formula & symmetry & system & functional & filled surface states above valence top [eV] & tensile surface stress averaged over directions [N/m] \\
\hline
rhombohedral AgCoS2(01-15) & R-3m & top layer half a plane of Ag, then S & r2SCAN & 0.16 & 0.8 \\